First-principles data

| Formula | System | Functional | Remark | Result |
|---|---|---|---|---|
| single O atom inserted into amorphous Ti₃₈B₂₅N₃₇ | one simulation cell, energetically preferred site, four Ti atoms at 1.98, 2.00, 2.04 and 2.15 Å, ZPE neglected | DFT (r2SCAN) | not checked against measurements; a site's energy may be too low, if the glass itself settled; a most stable site has a host atom moved to another place, and a lower one may have been missed; a learned potential made the glass | solution energy per atom at the most stable site relative to triplet O₂ gas -4.48 eV |
| single H atom inserted into amorphous W₂C | before zero-point correction, for one supercell, atom in its lowest-energy position 1.86 Å, 1.86 Å and 1.89 Å from three nearby W atoms | RPBE on rescaled r2SCAN geometries | not checked against measurements; a learned potential made the glass | solution energy per atom at the most stable site relative to H₂ gas -0.08 eV |
| an extra H atom in amorphous Ta50Si20N30 | in one cell, at the most stable site, with nearby atoms Ta 1.91, Ta 1.97, Ta 2.00, Ta 2.05 Å away, without zero-point energy | RPBE on rescaled r2SCAN geometries | not checked against measurements; a learned potential made the glass | solution energy per atom at the most stable site relative to H₂ gas 0.04 eV |
| single F atom inserted into amorphous W₄N | before zero-point correction, for one supercell, atom in its lowest-energy position 2.11 Å, 2.12 Å and 2.27 Å from three nearby W atoms | RPBE on rescaled r2SCAN geometries | not checked against measurements; a most stable site has a host atom moved to another place, and a lower one may have been missed; a learned potential made the glass | solution energy per atom at the most stable site relative to F₂ gas -1.73 eV |
| single C atom inserted into amorphous W₄N | in one cell, at the most stable site, with nearby atoms W 2.09, W 2.17, W 2.18, W 2.28, W 2.33, W 2.37, W 2.43 Å away, without zero-point energy | RPBE on rescaled r2SCAN geometries | not checked against measurements; a cell of the glass isn't fully settled; a learned potential made the glass | solution energy per atom at the lowest-energy site, referenced to diamond -0.64 eV |
| single Ar atom inserted into amorphous TiN | not ZPE-corrected, mean across cells | RPBE on rescaled r2SCAN geometries | not checked against measurements; the glass itself settled at a site, which makes this unsure; a most stable site has a host atom moved to another place, and a lower one may have been missed; a site's energy may be too low, if the glass itself settled; a learned potential made the glass | lowest solution energy per atom vs. Ar gas 3.02 eV |
| an extra Ar atom in amorphous WSi2 | in one cell, at the most stable site, with nearby atoms Si 2.72, Si 2.78, Si 2.86, Si 2.92, Si 3.05, Si 3.13, Si 3.37, W 3.37, Si 3.40, Si 3.42, Si 3.43, W 3.44, W 3.63, W 3.70, W 3.72, W 3.73, W 4.07, W 4.19 Å away, without zero-point energy | DFT (r2SCAN) | not checked against measurements; a site's energy may be too low, if the glass itself settled; a most stable site has a host atom moved to another place, and a lower one may have been missed; a learned potential made the glass | lowest solution energy per atom vs. Ar gas 3.76 eV |
| single Cl atom inserted into amorphous Ru₈₀P₂₀ | one supercell, lowest-energy site, neighbors Ru 2.34, Ru 2.37, Ru 2.40, Ru 2.54, Ru 2.62, Ru 2.98 Å, no zero-point energy | PBEsol on rescaled r2SCAN geometries | not checked against measurements; a site's energy may be too low, if the glass itself settled; a most stable site has a host atom moved to another place, and a lower one may have been missed; a learned potential made the glass | solution energy per atom at the most stable site relative to Cl₂ gas 1.23 eV |
| single Cl atom inserted into amorphous W₃₆Si₁₄N₅₀ | in one cell, at the most stable site, with nearby atoms Si 2.12, W 2.53, W 3.14 Å away, without zero-point energy | RPBE on rescaled r2SCAN geometries | not checked against measurements; a site's energy may be too low, if the glass itself settled; a cell of the glass isn't fully settled; a most stable site has a host atom moved to another place, and a lower one may have been missed; a learned potential made the glass | solution energy per atom at the most stable site relative to Cl₂ gas -0.37 eV |
| single He atom inserted into amorphous W₂N | in one cell, at the most stable site, with nearby atoms N 2.14, N 2.26, N 2.38, N 2.45, W 2.57, W 2.82, W 2.85, W 2.86, W 2.95, W 3.23, W 3.23, W 3.27 Å away, without zero-point energy | RPBE on rescaled r2SCAN geometries | not checked against measurements; a cell of the glass isn't fully settled; a learned potential made the glass | lowest solution energy per atom vs. He gas 1.12 eV |
| single O atom inserted into amorphous Ni₅₀Ta₅₀ | one simulation cell, energetically preferred site, four Ta atoms at 2.05, 2.06, 2.06 and 2.07 Å, ZPE neglected | RPBE on rescaled r2SCAN geometries | not checked against measurements; a learned potential made the glass | solution energy per atom at the most stable site relative to triplet O₂ gas -3.25 eV |
| single F atom inserted into amorphous Ti₄₂C₁₇N₄₁ | not ZPE-corrected, mean across cells | RPBE on rescaled r2SCAN geometries | not checked against measurements; a site's energy may be too low, if the glass itself settled; a cell of the glass isn't fully settled; a most stable site has a host atom moved to another place, and a lower one may have been missed; the glass itself settled at a site, which makes this unsure; a learned potential made the glass | solution energy per atom at the most stable site relative to F₂ gas -3.83 eV |